Calculated properties

Compound	Space group	Method	Result	experiment
tetragonal Rh2CuInB	#123	r2SCAN	average volume of rhodium atoms by Bader partitioning 16.6 Å^3; average volume of copper atoms by Bader partitioning 11.6 Å^3; average volume of indium atoms by Bader partitioning 15.9 Å^3; average volume of boron atoms by Bader partitioning 6.8 Å^3	-
monoclinic Rb6Ta4S25	#15	r2SCAN+rVV10 shifted to the HSE06 gap	nb(589 nm) 2.34; refractive index at 589 nm at 6° to the c axis 2.35; index of refraction at 589 nm approximately perpendicular to the bc-plane 2.50	-
trigonal Tl3SrCd2F9	#164	r2SCAN	V/N 19 Å³ per atom	-
orthorhombic BaCuGa2Si	#44	r2SCAN	imaginary part of the interband dielectric function at 0.5 eV 43; imaginary part of the interband dielectric function at 0.75 eV 34; imaginary part of the interband dielectric function at 1 eV 19; imaginary part of the interband dielectric function at 1.25 eV 18; imaginary part of the interband dielectric function at 1.5 eV 19; imaginary part of the interband dielectric function at 2 eV 20	-
hexagonal Y4C2BiS	#187	r2SCAN	average volume of yttrium atoms by Bader partitioning 15.1 Å^3; average volume of carbon atoms by Bader partitioning 21.1 Å^3; average volume of bismuth atoms by Bader partitioning 38.7 Å^3; average volume of sulfur atoms by Bader partitioning 26.9 Å^3	-
tetragonal manganese dioxide	#84	r2SCAN+U	bulk modulus 96 GPa	MnO2 (pyrolusite, P42/mnm): bulk modulus 260 GPa (isothermal)
triclinic MnC6O6N2H6S2F6	#2	r2SCAN+U+rVV10 shifted to the HSE06 gap	absorption threshold for vertical transitions at α = 1 μm⁻¹ 6.52 eV; calculated excess of the optical onset over the energy gap 0.75 eV; absorption threshold for vertical transitions at α = 10 μm⁻¹ 6.67 eV; α_dir(589 nm) 0.00 per μm; ideal PCE at 0.5 μm absorber thickness (direct transitions only) 0.0 %	-
tetragonal TiVZn6	#123	r2SCAN	V/N 14 Å³ per atom	-
orthorhombic MnScInTe3	#63	r2SCAN+rVV10	max. atomic-sphere spin moment ms 4.15 μB	-
tetragonal Sr2LaSnO	#123	r2SCAN+rVV10	La–O nearest-neighbor distance 2.53 Å; Sr–O nearest-neighbor distance 2.54 Å; Sr–Sn nearest-neighbor distance 3.59 Å	-
orthorhombic CsLa2CuTeS3	#63	r2SCAN+rVV10	ΔE(VB1–VB2) 0.00 eV	-
triclinic Ag2PbInF8	#2	r2SCAN	Ag 4d PDOS per atom integrated over occupied states 9.6; barycentre of the filled part of the Ag 4d band referenced to the valence band edge Ev -1.68 eV; Pb 6s PDOS per atom integrated over occupied states 1.9; barycentre of the filled part of the Pb 6s band referenced to the valence band edge Ev -4.97 eV; Pb 6p PDOS per atom integrated over occupied states 0.6; barycentre of the filled part of the Pb 6p band referenced to the valence band edge Ev -4.14 eV	-